First-principles data

PrScO3 (space group Pnma) was studied in DFT (r2SCAN), where its Pr a-axis RMS displacement at 298 K equals 0.067 Å, its u_rms(Pr) along b at 298 K equals 0.071 Å, its rms displacement of Pr along c at 298 K equals 0.070 Å, its Sc a-axis RMS displacement at 298 K equals 0.062 Å, its u_rms(Sc) along b at 298 K equals 0.061 Å and its rms displacement of Sc along c at 298 K equals 0.062 Å.

BaY2Si2O7F2 (space group P-1) was studied in DFT (r2SCAN), where its F a-axis RMS displacement at 298 K equals 0.114 Å, its u_rms(F) along b at 298 K equals 0.104 Å and its rms displacement of F along c at 298 K equals 0.115 Å.

Within DFT (r2SCAN), NaTmS2 (space group R-3m) is found to have an rms displacement of Na along c at 298 K of 0.118 Å, a root-mean-square displacement of sodium perpendicular to the c axis at 298 K of 0.131 Å, an rms displacement of Tm along c at 298 K of 0.094 Å, a root-mean-square displacement of thulium perpendicular to the c axis at 298 K of 0.077 Å, an rms displacement of S along c at 298 K of 0.090 Å and a root-mean-square displacement of sulfur perpendicular to the c axis at 298 K of 0.085 Å.

Within DFT (r2SCAN), Sr2EuRuO6 (space group P21/c) is found to have a Ru a-axis RMS displacement at 298 K of 0.058 Å, a u_rms(Ru) along b at 298 K of 0.056 Å, an rms displacement of Ru along c at 298 K of 0.057 Å, an O a-axis RMS displacement at 298 K of 0.092 Å, a u_rms(O) along b at 298 K of 0.094 Å and an rms displacement of O along c at 298 K of 0.092 Å.

monoclinic TaTmSr₂O₆ (space group #14) was studied in DFT (r2SCAN), where its Sr a-axis RMS displacement at 298 K equals 0.084 Å, its u_rms(Sr) along b at 298 K equals 0.088 Å, its rms displacement of Sr along c at 298 K equals 0.085 Å, its Tm a-axis RMS displacement at 298 K equals 0.060 Å, its u_rms(Tm) along b at 298 K equals 0.059 Å and its rms displacement of Tm along c at 298 K equals 0.060 Å.

Within DFT (r2SCAN), orthorhombic RhAsS (space group #29) is found to have a Rh a-axis RMS displacement at 298 K of 0.053 Å, a u_rms(Rh) along b at 298 K of 0.052 Å, an rms displacement of Rh along c at 298 K of 0.053 Å, an As a-axis RMS displacement at 298 K of 0.057 Å, a u_rms(As) along b at 298 K of 0.057 Å and an rms displacement of As along c at 298 K of 0.057 Å.

rhombohedral ThAc₃Cs₃Se₈ (space group #166) was studied in r2SCAN+rVV10, where its rms displacement of Cs along c at 298 K equals 0.125 Å, its root-mean-square displacement of cesium perpendicular to the c axis at 298 K equals 0.170 Å, its rms displacement of Ac along c at 298 K equals 0.130 Å, its root-mean-square displacement of actinium perpendicular to the c axis at 298 K equals 0.094 Å, its rms displacement of Th along c at 298 K equals 0.115 Å and its root-mean-square displacement of thorium perpendicular to the c axis at 298 K equals 0.090 Å.

trigonal Al₂Se₃ (space group #156) was studied in r2SCAN+rVV10, where its rms displacement of Al along c at 298 K equals 0.118 Å, its root-mean-square displacement of aluminum perpendicular to the c axis at 298 K equals 0.097 Å, its rms displacement of Se along c at 298 K equals 0.105 Å and its root-mean-square displacement of selenium perpendicular to the c axis at 298 K equals 0.093 Å.

monoclinic EuPSe₃ (space group #14) was studied in r2SCAN+rVV10, where its Se a-axis RMS displacement at 298 K equals 0.118 Å, its u_rms(Se) along b at 298 K equals 0.118 Å and its rms displacement of Se along c at 298 K equals 0.111 Å.

Within DFT (r2SCAN), tetragonal ZnEuSbF (space group #129) is found to have an rms displacement of F along c at 298 K of 0.120 Å and a root-mean-square displacement of fluorine perpendicular to the c axis at 298 K of 0.114 Å.

Within DFT (r2SCAN), orthorhombic Mg₇Ba₆H₂₆ (space group #71) is found to have a H a-axis RMS displacement at 298 K of 0.163 Å, a u_rms(H) along b at 298 K of 0.168 Å and an rms displacement of H along c at 298 K of 0.168 Å.

hexagonal AlSrSi (space group #187) was studied in DFT (r2SCAN), where its rms displacement of Sr along c at 298 K equals 0.091 Å, its root-mean-square displacement of strontium perpendicular to the c axis at 298 K equals 0.094 Å, its rms displacement of Al along c at 298 K equals 0.163 Å, its root-mean-square displacement of aluminum perpendicular to the c axis at 298 K equals 0.080 Å, its rms displacement of Si along c at 298 K equals 0.132 Å and its root-mean-square displacement of silicon perpendicular to the c axis at 298 K equals 0.079 Å.

Within DFT (r2SCAN), tetragonal AlSr₂O₃F (space group #129) is found to have an rms displacement of Sr along c at 298 K of 0.069 Å, a root-mean-square displacement of strontium perpendicular to the c axis at 298 K of 0.072 Å, an rms displacement of Al along c at 298 K of 0.067 Å, a root-mean-square displacement of aluminum perpendicular to the c axis at 298 K of 0.061 Å, an rms displacement of O along c at 298 K of 0.081 Å and a root-mean-square displacement of oxygen perpendicular to the c axis at 298 K of 0.074 Å.

Sc3AlO6 (space group Cmc21) was studied in DFT (r2SCAN), where its Sc a-axis RMS displacement at 298 K equals 0.064 Å, its u_rms(Sc) along b at 298 K equals 0.069 Å, its rms displacement of Sc along c at 298 K equals 0.063 Å, its Al a-axis RMS displacement at 298 K equals 0.072 Å, its u_rms(Al) along b at 298 K equals 0.064 Å and its rms displacement of Al along c at 298 K equals 0.055 Å.

Ba(NO3)Cl (space group Pnma) was studied in DFT (r2SCAN), where its Cl a-axis RMS displacement at 298 K equals 0.129 Å, its u_rms(Cl) along b at 298 K equals 0.118 Å, its rms displacement of Cl along c at 298 K equals 0.128 Å, its O a-axis RMS displacement at 298 K equals 0.152 Å, its u_rms(O) along b at 298 K equals 0.149 Å and its rms displacement of O along c at 298 K equals 0.164 Å.

tetragonal GaNi₂Ti₂Sb (space group #122) was studied in DFT (r2SCAN), where its rms displacement of Sb along c at 298 K equals 0.063 Å and its root-mean-square displacement of antimony perpendicular to the c axis at 298 K equals 0.061 Å.

Mg3MnSe4 (space group Pmn21) was studied in r2SCAN+rVV10, where its Se a-axis RMS displacement at 298 K equals 0.117 Å, its u_rms(Se) along b at 298 K equals 0.117 Å and its rms displacement of Se along c at 298 K equals 0.120 Å.

Within r2SCAN+rVV10, triclinic K₂GeSe₃ (space group #2) is found to have a Se a-axis RMS displacement at 298 K of 0.162 Å, a u_rms(Se) along b at 298 K of 0.162 Å and an rms displacement of Se along c at 298 K of 0.158 Å.

D8m Cr₅Si₃ was studied in DFT (r2SCAN), where its rms displacement of Cr along c at 298 K equals 0.064 Å, its root-mean-square displacement of chromium perpendicular to the c axis at 298 K equals 0.059 Å, its rms displacement of Si along c at 298 K equals 0.068 Å and its root-mean-square displacement of silicon perpendicular to the c axis at 298 K equals 0.061 Å.

Within DFT (r2SCAN), BaSrPtO3 (space group C2/m) is found to have a Pt a-axis RMS displacement at 298 K of 0.060 Å, a u_rms(Pt) along b at 298 K of 0.058 Å, an rms displacement of Pt along c at 298 K of 0.073 Å, an O a-axis RMS displacement at 298 K of 0.131 Å, a u_rms(O) along b at 298 K of 0.093 Å and an rms displacement of O along c at 298 K of 0.115 Å.

orthorhombic GaY₃O₆ (space group #36) was studied in DFT (r2SCAN), where its Y a-axis RMS displacement at 298 K equals 0.064 Å, its u_rms(Y) along b at 298 K equals 0.066 Å, its rms displacement of Y along c at 298 K equals 0.063 Å, its Ga a-axis RMS displacement at 298 K equals 0.074 Å, its u_rms(Ga) along b at 298 K equals 0.067 Å and its rms displacement of Ga along c at 298 K equals 0.058 Å.

Within DFT (r2SCAN), tetragonal PtAc₂RaO₅ (space group #127) is found to have an rms displacement of Ra along c at 298 K of 0.094 Å, a root-mean-square displacement of radium perpendicular to the c axis at 298 K of 0.108 Å, an rms displacement of Pt along c at 298 K of 0.057 Å, a root-mean-square displacement of platinum perpendicular to the c axis at 298 K of 0.068 Å, an rms displacement of Ac along c at 298 K of 0.078 Å and a root-mean-square displacement of actinium perpendicular to the c axis at 298 K of 0.067 Å.

orthorhombic CrAlZnS₄ (space group #74) was studied in DFT (r2SCAN), where its Zn a-axis RMS displacement at 298 K equals 0.089 Å, its u_rms(Zn) along b at 298 K equals 0.087 Å, its rms displacement of Zn along c at 298 K equals 0.088 Å, its Al a-axis RMS displacement at 298 K equals 0.080 Å, its u_rms(Al) along b at 298 K equals 0.087 Å and its rms displacement of Al along c at 298 K equals 0.083 Å.

double perovskite RuTbSr₂O₆ was studied in DFT (r2SCAN), where its Ru a-axis RMS displacement at 298 K equals 0.053 Å, its u_rms(Ru) along b at 298 K equals 0.054 Å, its rms displacement of Ru along c at 298 K equals 0.054 Å, its O a-axis RMS displacement at 298 K equals 0.088 Å, its u_rms(O) along b at 298 K equals 0.091 Å and its rms displacement of O along c at 298 K equals 0.090 Å.